First-principles data

Compound, Space group, Case, Functional, Remark, Result
KNi2Sb2P2, Immm, "(100) surface, 9.4 Å film", DFT (PBEsol), -, WF 3.89 eV
Zr3Ti3NiSb2, "P31m, no. 157", -, vdW-DF2, -, D(E) averaged from about 0.4 eV below to about 0.4 eV above EF 1.055 states/eV per atom
hexagonal digallium trisulfide, -, "cobalt at the gallium position (CoGa) (site 1 of 2), 1 out of 12", HSE06 hybrid DFT, -, energy of substitution 1.04 eV
GdP (gadolinium monophosphide), -, "(001)-oriented film, thickness ≈ 8 Å, La substituted for the outermost Gd", DFT (PBEsol), -, WF 3.20 eV
Mo2VSe5Te, "Cm, no. 8", -, rVV10, -, volume per atom 22.1 Å³ per atom
In2Ga4PAs5, P3m1, "Ge substituting for In (next to 1 As and 3 P), 1 in 8", HSE06 hybrid DFT, doubtful: it includes the strain energy of another functional's geometry, energy of substitution 1.47 eV
NbSn2S6, "R-3, no. 148", -, rMGGAC, -, calculated band gap 0.00 eV
Ba5ZnIn2, "Pbam, no. 55", "(010) face, thickness t = 21.2 Å", DFT (PBEsol), -, D(E) averaged from about 0.2 eV below to about 0.2 eV above EF 0.852 states/eV per atom
chalcopyrite copper indium ditelluride, -, "nickel at the copper position (NiCu), 1 out of 10", PET-OMat-S (machine-learned potential), -, energy of substitution 0.39 eV
NbIr, "P4/mmm, no. 123", "palladium at the iridium position (PdIr), 1 out of 16", r2SCAN meta-GGA, -, energy of substitution 0.43 eV
MnCo3Ga2, "Cmmm, no. 65", "(010) face, thickness t = 5.9 Å", r2SCAN meta-GGA, -, total magnetic moment per atom 1.07 μB/atom
Mn2Rh3Si, Cmmm, "(010) surface, 18.9 Å film", HSE06 hybrid DFT, doubtful: it includes the strain energy of another functional's geometry, γ_surf 2.02 J m⁻²
δ-AuSn, "P63/mmc, no. 194", "palladium at the tin position (PdSn), Pd doping level: 6.25%", r2SCAN meta-GGA, -, D(E) averaged from about 0.4 eV below to about 0.4 eV above EF 0.354 states/eV per atom
BaPdAs, -, "(11-20) film, about 9 Å thick, with Ni for the outermost Pd", DFT (PBEsol), -, WF 3.18 eV
Ag2SeO4 (silver(I) selenate), "Fddd, no. 70", "(001) face, thickness t = 6.3 Å", HISS, -, calculated band gap 4.04 eV
FeIr2Rh, -, "(100) film, about 8 Å thick ({110} on the underlying tetragonal axes), with Ru for the outermost Fe", DFT-LDA, -, total magnetic moment per atom 0.28 μB/atom
gamma-indium(II) selenide, -, "iridium at the indium position (IrIn) (site 2 of 2), 1 out of 14", DFT (PBEsol), -, total spin moment per cell 2 μ_B; maximum atom-resolved spin moment 1.020 μ_B
ordered In0.75Ga0.25P0.25As0.75, "P3m1, no. 156", "(11-20) face, thickness t = 10.5 Å", r2SCAN meta-GGA, -, γ_surf 0.52 J m⁻²
Mg4Rh3Cu, "I4/mmm, no. 139", "(100) face, thickness t = 8.7 Å", DFT (PBEsol), -, γ_surf 1.54 J m⁻²
Cs2NiP2S6, P21/c, "neutral S-on-P antisite, 44-atom cell, from the pure elements", HSE06 hybrid DFT, -, energy of formation 3.32 eV
TaNb2Si6, "C222, no. 21", "(001) face, thickness t = 13.1 Å", r2SCAN meta-GGA, -, mean distance to the closest neighbouring atom 2.567 Å; height difference between the highest and lowest nuclei in the film 11.03 Å; closest atom–atom distance 2.537 Å
Hg4Zn2Se3Te3, "Pm, no. 6", "sulfur at the selenium position (SSe) (site 1 of 3), 1 out of 6", optB88-vdW, doubtful: it includes the strain energy of another functional's geometry, energy of substitution -0.25 eV
ScNi6P4, "P-6m2, no. 187", "neutral missing phosphorus atom (VP) (6-fold site), 33-atom host supercell", optB88-vdW, -, D(E) averaged from about 0.4 eV below to about 0.4 eV above EF 0.545 states/eV per atom
InSb5Se4Te5, "Cm, no. 8", "2D sheet, 2-layer", rVV10, -, hole effective mass mh* harmonically averaged over directions 0.331 mₑ
Ca3PClIBr, Pmmm, -, DFT (PBEsol), -, me* 0.33 mₑ
ZrAgZnSn, "Pmmm, no. 47", "tantalum at the zirconium position (TaZr), 1 out of 8", DFT (PBEsol), -, D(E) averaged from about 0.4 eV below to about 0.4 eV above EF 0.355 states/eV per atom
YB6 (yttrium hexaboride), "Pm-3m, no. 221", "(110) face, thickness t = 8.6 Å", HSE06 hybrid DFT, doubtful: it includes the strain energy of another functional's geometry, γ_surf 2.98 J m⁻²
Zn2HgS3, "P1, no. 1", -, rVV10, -, Debye temperature ΘD from the average sound velocity 240.1 K; hole effective mass mh* harmonically averaged over directions 0.674 mₑ
Li2TeI6, -, "antimony at the tellurium position (SbTe) in a sheet, 1 out of 7", HSE06 hybrid DFT, -, conduction band minimum below the vacuum level 5.94 eV
PdP2, Pa-3, -, r2SCAN meta-GGA, -, lattice parameter along the a axis 5.737 Å
Sr3Mg2, "P4/mbm, no. 127", -, r2SCAN meta-GGA, -, D(E) averaged from about 0.4 eV below to about 0.4 eV above EF 0.963 states/eV per atom
FrPbSb, "C2/m, no. 12", "bismuth at the antimony position (BiSb), 1 out of 12", HSE06 hybrid DFT, doubtful: it includes the strain energy of another functional's geometry, energy of substitution 0.16 eV